Simulation summary

Cu3La2PtSn4 (space group P-4m2) by DFT-r2SCAN -> E_f -0.6 eV atom⁻¹